Computed values

* Ti6CO2 (001) in Pnnm, no. 58, thickness t = 13.3 Å: DFT-r2SCAN density of states within about 0.2 eV of the Fermi level 0.672 states/eV per atom
* Ir3Ni in P-6m2, no. 187: r2SCAN+SOC density of states within about 0.2 eV of the Fermi level 1.306 states/eV per atom, mean Fermi velocity 3.331 10⁵ m/s
* Hf6ZnSn2 in P-62m, (10-10) surface, 13.2 Å film: DFT-r2SCAN density of states within about 0.2 eV of the Fermi level 0.924 states/eV per atom
* Sc2ZrNiAu2Al3 in Amm2, (010) surface, 12.5 Å film: DFT-HSE06 density of states within about 0.2 eV of the Fermi level 0.515 states/eV per atom
* BaCa2Au2 in I4/mmm, no. 139: r2SCAN+SOC density of states within about 0.2 eV of the Fermi level 0.592 states/eV per atom
* Nb8Au (110) in I4/mmm, no. 139, thickness t = 13.7 Å: DFT (LDA) density of states within about 0.2 eV of the Fermi level 1.163 states/eV per atom
* BaPtGa3, (100)-cut slab, approx. thickness 11 Å, Ge instead of the outermost Ga: DFT-PBEsol density of states within about 0.2 eV of the Fermi level 0.551 states/eV per atom
* Ru4Pt in P63/mmc: rMS-RPBEl density of states within about 0.2 eV of the Fermi level 0.940 states/eV per atom
* Mo2BC in Cmcm, (001) surface, 9.1 Å film: DFT-r2SCAN density of states within about 0.2 eV of the Fermi level 0.486 states/eV per atom
* UNi2In (110) in Fm-3m, no. 225, thickness t = 9.0 Å: DFT-PBEsol density of states within about 0.2 eV of the Fermi level 1.858 states/eV per atom, spin polarisation near the Fermi level 57.45 %, largest spin moment on one atom 1.915 μB
* LaPdAuSn2 in P4/nmm, no. 129: r2SCAN+SOC density of states within about 0.2 eV of the Fermi level 0.387 states/eV per atom
* Y3Au5 in P-62m, (10-10) surface, 12.6 Å film: DFT-r2SCAN density of states within about 0.2 eV of the Fermi level 0.695 states/eV per atom
* BaCu4As2 (10-10) in R-3m, no. 166, thickness t = 3.6 Å: DFT-r2SCAN density of states within about 0.2 eV of the Fermi level 0.336 states/eV per atom
* Sc7Rh2Se2, (010)-cut slab, around 14 Å in thickness, indices relative to the ordered structure's axes, outermost Rh exchanged for Ru: DFT-r2SCAN density of states within about 0.2 eV of the Fermi level 0.781 states/eV per atom
* MgPd3Au3 in P63/m, (0001) surface, 9.3 Å film: DFT-HSE06 density of states within about 0.2 eV of the Fermi level 0.200 states/eV per atom
* Mg8Ag2In in Imm2, (010) surface, 7.1 Å film: DFT-r2SCAN density of states within about 0.2 eV of the Fermi level 0.321 states/eV per atom
* MoRuAl (110) in I4mm, no. 107, thickness t = 6.2 Å: HSE12s density of states within about 0.2 eV of the Fermi level 0.525 states/eV per atom
* Mn5Ga6 in Immm, (001) surface, 5.9 Å film: HSE12 density of states within about 0.2 eV of the Fermi level 0.312 states/eV per atom, largest spin moment on one atom 4.322 μB
* B2 UAs (110), thickness t = 7.3 Å: DFT-PBEsol density of states within about 0.2 eV of the Fermi level 2.551 states/eV per atom, spin polarisation near the Fermi level 81.75 %
* Co4Ni3 in Immm, (100) surface, 3.6 Å film: vdW-DF-cx density of states within about 0.2 eV of the Fermi level 1.446 states/eV per atom, spin polarisation near the Fermi level -76.05 %, largest spin moment on one atom 1.881 μB
* MgAg8Sn2 (110) in C2/m, no. 12, thickness t = 11.8 Å: r2SCAN+rVV10 density of states within about 0.2 eV of the Fermi level 0.328 states/eV per atom
* MnFeGe in Pmmn, no. 59: HSE12s density of states within about 0.2 eV of the Fermi level 0.414 states/eV per atom, spin polarisation near the Fermi level -19.13 %, largest spin moment on one atom 4.130 μB
* Ba3Pd2Cu2 (010) in C2/m, no. 12, thickness t = 4.4 Å: DFT-HSE06 density of states within about 0.2 eV of the Fermi level 0.457 states/eV per atom
* NbV2Mo in P4/mmm, no. 123: r2SCAN+SOC density of states within about 0.2 eV of the Fermi level 1.300 states/eV per atom, mean Fermi velocity 3.987 10⁵ m/s